Simulation summary

compound, symmetry, case, method, remark, result
tantalum mononitride, No. 187, "(01-12) surface, WC structure type, 16.3 Å relaxed slab, surface cell 1×1, cleavage spacing 0.42 Å, N/Ta terminated faces, at the N-terminated surface the N atom lying 1.29 Å below the outermost atom", DFT-r2SCAN, r2SCAN probably overstates the clean faces' magnetism, z − z_bulk (z along the outward surface normal) -0.12 Å; magnitude of the lateral shift from the unrelaxed bulk position 0.01 Å; net Bader charge -1.55 e; nearest N–Ta separation 2.131 Å; magnetic moment on the atom 0.00 Bohr magnetons
C, Fd-3m, "(310) surface, 18.0 Å slab, relaxed in the 1×1 cell, a cut that shares one atomic plane's atoms between the two sides, for the C atom 0.75 Å below the outermost atom", DFT-r2SCAN, -, z − z_bulk (z along the outward surface normal) 0.03 Å; magnitude of the lateral shift from the unrelaxed bulk position 0.02 Å; net Bader charge 0.02 e; nearest-neighbor C-C distance 1.517 Å
BeTe, F-43m, "(110) surface, 20.0 Å slab, relaxed in the 1×1 cell, cut between atomic planes 2.00 Å apart, with Be and Te outermost on both sides, for the Be atom 0.63 Å below the outermost atom", DFT-r2SCAN, -, z − z_bulk (z along the outward surface normal) -0.48 Å; magnitude of the lateral shift from the unrelaxed bulk position 0.39 Å; net Bader charge 1.53 e; nearest Be–Te separation 2.378 Å
Cu3Pd, No. 221, "(100) surface, L12 structure, 18.4 Å slab, relaxed in the 1×1 cell, cut between atomic planes 1.84 Å apart, with Cu outermost on one side and Cu and Pd on the other, on the side cut with Cu and Pd outermost, for the outermost Pd atom", DFT-r2SCAN, -, z − z_bulk (z along the outward surface normal) 0.03 Å; magnitude of the lateral shift from the unrelaxed bulk position 0.00 Å; net Bader charge -0.30 e; nearest Pd–Cu separation 2.602 Å
lithium fluoride, No. 225, "(211) surface, 15.5 Å slab model cleaved across an interlayer gap of 0.81 Å, relaxed with (1×1) periodicity, each face ending in Li and F, F atom 0.22 Å deeper than the atom nearest the vacuum", DFT-r2SCAN, "the clean faces are a reconstruction, which may need heat to form", z − z_bulk (z along the outward surface normal) 0.20 Å; magnitude of the lateral shift from the unrelaxed bulk position 0.16 Å; net Bader charge -0.91 e; nearest F–Li separation 1.785 Å
tungsten, No. 229, "[01-1] step (for a miscut toward (111)) on the (211) surface, vicinal (433), 6.4 Å terraces, step height 1 ML, no reconstruction, W site with CN = 10 for r_cut = 3.28 Å", DFT-PBEsol, -, outward relaxation perpendicular to the vicinal surface relative to the bulk-terminated position -0.07 Å; mean bond strain with respect to the bulk crystal -1.8 %; mean energy of the filled d states (EF set to zero) -2.61 eV
titanium mononitride, No. 225, "close-packed A-type step (square microfacet) on the Ti-terminated (111) surface, step one layer high on vicinal (112) (terraces 6.9 Å), unreconstructed, termination second lowest in PBEsol energy at midway chemical potentials, lowest-coordinated atom Ti with 3 neighbours, 0.33 more N atoms per period than bulk and terraces, Ti atom having 5 neighbours within 2.53 Å", DFT-PBEsol, -, outward relaxation perpendicular to the vicinal surface relative to the bulk-terminated position -0.05 Å; mean bond strain with respect to the bulk crystal -0.5 %; mean energy of the filled d states (EF set to zero) -3.15 eV
copper dialuminide, No. 140, "(110) surface, C16 structure, 16.9 Å slab, relaxed in the 1×1 cell, cut between atomic planes 1.35 Å apart, with 1 Al per cell outermost on one side and 2 Al per cell on the other, on the side cut with 2 Al per cell outermost, for the Al atom 1.36 Å below the outermost atom", DFT-r2SCAN, -, z − z_bulk (z along the outward surface normal) -0.05 Å; magnitude of the lateral shift from the unrelaxed bulk position 0.00 Å; net Bader charge 1.15 e; nearest Al–Cu separation 2.553 Å
yttrium, No. 194, "(01-12) surface, Y atom 2.12 Å beneath the top atom of a relaxed 1×1 slab, 17.0 Å thick, cleaved across a 1.42 Å interlayer gap", DFT-r2SCAN, "a lower, probably false magnetic state was set aside", z − z_bulk (z along the outward surface normal) -0.17 Å; magnitude of the lateral shift from the unrelaxed bulk position 0.03 Å; nearest-neighbor Y-Y distance 3.476 Å
lead(II) selenide, No. 225, "(110) surface, 17.5 Å slab model cleaved across an interlayer gap of 2.18 Å, relaxed with (1×1) periodicity, each face ending in Pb and Se, Se atom 1.94 Å deeper than the atom nearest the vacuum", DFT-r2SCAN, -, z − z_bulk (z along the outward surface normal) 0.14 Å; magnitude of the lateral shift from the unrelaxed bulk position 0.06 Å; net Bader charge -0.91 e; nearest Se–Pb separation 2.9 Å
strontium titanium oxide, No. 221, "(110) surface, cubic perovskite structure, 16.6 Å slab, relaxed in the 1×1 cell, a cut that shares one atomic plane's atoms between the two sides, with O outermost on both sides, for the O atom 0.92 Å below the outermost atom", DFT-r2SCAN, "in r2SCAN the structure is unstable, or nearly so, even before it's strained; may depend on the slab's thickness", z − z_bulk (z along the outward surface normal) 0.12 Å; magnitude of the lateral shift from the unrelaxed bulk position 0.20 Å; net Bader charge -1.34 e; nearest O–Ti separation 2.001 Å
cadmium selenide, No. 216, "(110) surface, 19.5 Å slab model cleaved across an interlayer gap of 2.17 Å, relaxed with (1×1) periodicity, each face ending in Cd and Se, Se atom 2.39 Å deeper than the atom nearest the vacuum", DFT-r2SCAN, -, z − z_bulk (z along the outward surface normal) -0.04 Å; magnitude of the lateral shift from the unrelaxed bulk position 0.00 Å; net Bader charge -0.80 e; nearest Se–Cd separation 2.6 Å
Ir, Fm-3m, "step along [1-12] on the (110) surface, unreconstructed, one layer high, from the vicinal (7 5 -1) surface with terraces 6.6 Å wide, for the Ir atom with 7 neighbours within 3.25 Å", DFT-PBEsol, -, outward relaxation perpendicular to the vicinal surface relative to the bulk-terminated position -0.14 Å; mean bond strain with respect to the bulk crystal -2.8 %; mean energy of the filled d states (EF set to zero) -3.01 eV
ZrSi2, Cmcm, "(100) surface, C49 structure, axes c < a < b, 16.6 Å slab, relaxed in the 1×1 cell, a cut that shares one atomic plane's atoms between the two sides, with 1 Zr and 1 Si per cell outermost on one side and 1 Zr and 3 Si per cell on the other, on the side cut with 1 Zr and 3 Si per cell outermost, for the Zr atom 1.45 Å below the outermost atom", DFT-r2SCAN, r2SCAN probably overstates the clean faces' magnetism, z − z_bulk (z along the outward surface normal) -1.18 Å; magnitude of the lateral shift from the unrelaxed bulk position 1.91 Å; net Bader charge 1.36 e; nearest Zr–Si separation 2.711 Å; magnetic moment on the atom 0.00 Bohr magnetons
titanium, No. 194, "A-B-A-B sequence of close-packed steps on the (0001)-oriented surface, one-layer steps of two kinds in turn on the unreconstructed vicinal (01-14), 5.0 Å terraces, for the Ti atom having 10 neighbours within 3.41 Å", DFT-PBEsol, -, outward relaxation perpendicular to the vicinal surface relative to the bulk-terminated position -0.02 Å; mean bond strain with respect to the bulk crystal -0.5 %; mean energy of the filled d states (EF set to zero) -1.16 eV
palladium monosilicide, No. 62, "(100) surface, MnP-type structure, axes b < a < c, 16.7 Å slab, relaxed in the 1×1 cell, a corrugated cut whose sides interlock by 0.03 Å, with Pd outermost on both sides, for the outermost Si atom", DFT-r2SCAN, -, z − z_bulk (z along the outward surface normal) 0.09 Å; magnitude of the lateral shift from the unrelaxed bulk position 0.10 Å; net Bader charge 0.31 e; nearest Si–Pd separation 2.47 Å
platinum, No. 225, "type-B ledge (close-packed, with a triangular microfacet as its riser) on the (111)-oriented surface, vicinal (331), 5.6 Å terraces, step height 1 ML, no reconstruction, Pt site with CN = 11 for r_cut = 3.32 Å", DFT-PBEsol, -, outward relaxation perpendicular to the vicinal surface relative to the bulk-terminated position 0.12 Å; mean bond strain with respect to the bulk crystal 0.0 %; mean energy of the filled d states (EF set to zero) -3.22 eV
IGZO, No. 160, "(0001) surface, cation-ordered R3m structure, 17.2 Å slab, relaxed in the 1×1 cell, cut between atomic planes 1.96 Å apart, with O outermost on one side and Ga and O on the other, on the side cut with O outermost, for the Zn atom 0.32 Å below the outermost atom", DFT-r2SCAN, a lower structure may be missing; may depend on the slab's thickness, z − z_bulk (z along the outward surface normal) 0.03 Å; magnitude of the lateral shift from the unrelaxed bulk position 0.00 Å; net Bader charge 1.35 e; nearest Zn–O separation 1.939 Å; magnetic moment on the atom 0.05 Bohr magnetons
ruthenium aluminide, No. 221, "kink in a step parallel to the [1-11] direction on the (110) facet, unreconstructed vicinal (10 7 -2) surface, kink spacing 12.0 Å, terrace width 8.9 Å, kink short by 0.5 Al atoms relative to bulk and terraces, Ru atom with 8 neighbours within 3.09 Å", DFT-PBEsol, -, outward relaxation perpendicular to the vicinal surface relative to the bulk-terminated position -0.16 Å; mean bond strain with respect to the bulk crystal -2.0 %; mean energy of the filled d states (EF set to zero) -1.81 eV
cobalt disilicide, -, "open ledge with line direction [11-2] on the (111)-oriented surface, structure fluorite, unreconstructed, terrace termination whole Si-Co-Si layer, step height one layer, vicinal plane (597), terrace width 13.2 Å, edge termination second in energy ranking in PBEsol at midway chemical potentials, minimum-coordination atom Si (5 neighbours), stoichiometric, Si site with 5 neighbours inside 2.76 Å", DFT-PBEsol, -, outward relaxation perpendicular to the vicinal surface relative to the bulk-terminated position -0.09 Å; mean bond strain with respect to the bulk crystal -2.0 %
molybdenum, No. 229, "kink in a step parallel to the [-111] direction on the (211) facet, Mo atom with coordination number 13 (cutoff 3.25 Å) on the unreconstructed (15 7 10) vicinal surface, kink spacing 8.1 Å, terrace width 11.6 Å", DFT-PBEsol, -, outward relaxation perpendicular to the vicinal surface relative to the bulk-terminated position 0.05 Å; mean bond strain with respect to the bulk crystal -0.8 %; mean energy of the filled d states (EF set to zero) -2.65 eV
titanium monosilicide, No. 62, "(110) surface, FeB-type structure, axes b < c < a, 15.9 Å slab, relaxed in the 1×1 cell, cut between atomic planes 0.47 Å apart, with Ti outermost on both sides, for the outermost Ti atom", DFT-r2SCAN, -, z − z_bulk (z along the outward surface normal) -0.28 Å; magnitude of the lateral shift from the unrelaxed bulk position 0.14 Å; net Bader charge 1.16 e; nearest Ti–Si separation 2.467 Å
HfN, Fm-3m, "(111) surface, 15.7 Å slab, relaxed in the 1×1 cell, cut between atomic planes 1.31 Å apart, with N outermost on one side and Hf on the other, on the side cut with N outermost, for the outermost N atom", DFT-r2SCAN, r2SCAN probably overstates the clean faces' magnetism, z − z_bulk (z along the outward surface normal) -0.28 Å; magnitude of the lateral shift from the unrelaxed bulk position 0.00 Å; net Bader charge -1.56 e; nearest N–Hf separation 2.002 Å; magnetic moment on the atom 0.00 Bohr magnetons
CuPd, No. 221, "(111) surface, slab thickness 15.5 Å, surface cell 1×1, ions relaxed, plane spacing d = 0.86 Å at the cut, as-cut terminations Cu and Pd, Pd side, Cu atom at depth 0.78 Å (outermost atom at 0)", DFT-r2SCAN, -, z − z_bulk (z along the outward surface normal) -0.05 Å; magnitude of the lateral shift from the unrelaxed bulk position 0.00 Å; net Bader charge 0.22 e; nearest Cu–Pd separation 2.543 Å